First-principles data

Task: estimate the rVV10 result for the Ge_In defect (site 3 of 8) in In8Te2Se3S3 (Pm, monoclinic) (1/16 substitution) (remark: doubtful: the moment doesn't fit the electron count, so bands are partly filled on this k-mesh).
Answer: computed energy gap between occupied and unoccupied states 0.000 eV